DFT results

- ordered HgS$_{0.5}$Te$_{0.5}$ in R3m, No. 160, (11-20) surface plane, 8.8 Å slab: LDA (remark: doubtful: it includes the strain energy of another functional's geometry) surface energy 0.22 J/m²
- marcasite-type FeSe2 in Pnnm, S substituting for Se, 1 in 16: SevenNet-l3i5+D3(BJ) (machine-learned potential) substitution energy -0.35 eV
- ZrTiCoSi$_2$ in I-4m2, No. 119, neutral Co antisite on the Si site, 25-atom supercell, elemental reference states: GGA-PBEsol defect formation energy -0.28 eV
- ordered GeSb$_2$Se$_{0.5}$Te$_{3.5}$ in Cm, No. 8, 2D sheet, layer count 1: HSE calculated smallest direct gap 0.843 eV
- Bi$_2$O$_2$Te in I4/mmm, No. 139, (101) surface plane, 11.5 Å slab: MACE-MPA-0 (machine-learned potential) surface energy 0.41 J/m²
- kotulskite (PdTe) in P63/mmc, Au substituting for Pd, 1 in 16: r²SCAN lattice constant a 4.201 Å, lattice constant c 5.742 Å, mean distance from the doped site to its 8 nearest neighbours 2.885 Å, change in volume per atom 0.902 %
- FeTi2S2Se2 in C2/m, (001) surface, 5.2 Å film: GGA-PBE (remark: doubtful: it includes the strain energy of another functional's geometry) surface energy 1.07 J/m²
- ordered W$_{0.5}$Mo$_{0.5}$SSe in P-6m2, No. 187, Cr dopant on a Mo site, 1-in-4 replacement: r2SCAN+rVV10 (remark: doubtful: it includes the strain energy of another functional's geometry) substitution energy 1.36 eV
- Sc2Te3 in R-3m: HSE calculated smallest direct gap 1.786 eV
- ordered Ga$_{0.25}$Al$_{0.75}$Sb in R3m, No. 160, (11-20) surface plane, 11.0 Å slab: GGA-PBE surface energy 0.52 J/m²
- Ge$_2$SiC in P-4m2, No. 115, Sb dopant on a Ge site, 1-in-16 replacement: SevenNet-0 (machine-learned potential) (remark: doubtful: it relaxed to a cell whose proportions differ from the given one's by over 8%) substitution energy 0.76 eV
- Mg$_5$ZnO$_6$ in P31m, No. 157, neutral vacancy on the Mg sublattice (site 1 of 2), 36-atom supercell: GGA-PBEsol (remark: doubtful: the cell isn't fully relaxed) net spin moment of the cell 1.324 μB, largest spin moment on one atom 0.303 μB